Task: estimate the r²SCAN result for Bi incorporated on the Pb sublattice (Bi_Pb) in tetragonal Cl6CrCs2Pb (#87) (1 in 4) (remark: doubtful: it includes the strain energy of another functional's geometry).
Answer: substitution energy E_sub 1.44 eV

Task: estimate the HSE result for Mo incorporated on the Ni sublattice (Mo_Ni) in 2H-barium nickel trioxide (#194) (12.5% Mo).
Answer: theoretical maximum bandgap in the neighbourhood of the Fermi energy 2.464 eV, theoretical electronic gap between occupied and empty levels 2.464 eV, cell spin magnetic moment 2 μB and largest local magnetic moment (spin contribution) 0.831 μB

Q: What does r²SCAN give for a neutral Ca-on-Pt antisite defect (Ca_Pt) in rhombohedral CaNiO8Pt3 (#166) (26-atom cell, from the pure elements)?
A: The E_form is -3.20 eV.

Q: What does HSEsol give for α-Sn (Fd-3m)?
A: The density of states N(E) averaged over approximately EF ± 0.4 eV is 0.030 states/eV per atom.

Task: estimate the MACE-MPA-0 (machine-learned potential) result for tetragonal Fe4PdPt4 (#139).
Answer: elastic tensor component C44 114.6 GPa, Γ-point frequency of the computational cell's topmost phonon branch 212.8 cm^-1, enthalpy of mixing ΔH_mix from the I4/mmm end members Fe4Pd5 and Fe4Pt5 -2.300 meV per atom, Poisson's ratio (Voigt–Reuss–Hill average) 0.316, longitudinal sound velocity vl (polycrystalline) 4.627 km/s and shear sound speed (polycrystalline) 2.398 km/s

Task: estimate the OFR2 result for monoclinic Al4Pt7Sn (#8) (close pair).
Answer: density of states N(E) averaged over approximately EF ± 0.4 eV 0.318 states/eV per atom

Task: estimate the GGA-PBEsol result for Si substituting for Ge (site 3 of 3) in Ca2NbPt3Ge4 (C222) (1 in 12).
Answer: substitution energy E_sub -0.26 eV

Q: What does r²SCAN give for Hf3Zr3CN3 (P1)?
A: The density of states N(E) averaged over approximately EF ± 0.4 eV is 0.502 states/eV per atom.